{"formula": "Au4Ti11N8", "sg": "R-3m, #166", "xc": "r2SCAN", "ρ [g/cc]": 8.68, "signed distance to the hull of all other phases (positive above) [meV per atom]": 36, "atomization energy per atom [eV atom⁻¹]": 5.97, "D(E_F) [per eV per atom]": 0.53}
{"formula": "MgGe(BO3)2", "sg": "R-3, #148", "case": "compare: mixture", "xc": "RPBE against the same mixture relaxed again", "E_RPBE(compound) − E_RPBE(competing-phase mixture) [meV per atom]": 25}
{"formula": "Mg2TiO4", "sg": "Pnma, #62", "xc": "HSE06", "formation enthalpy [eV atom⁻¹]": -3.0, "lab value": "Mg2TiO4 (Fd-3m): formation enthalpy -2164 kJ/mol (298 K)"}
{"formula": "NaHf3N4", "sg": "R-3m, #166", "xc": "PBEsol", "B_0 [GPa]": 163}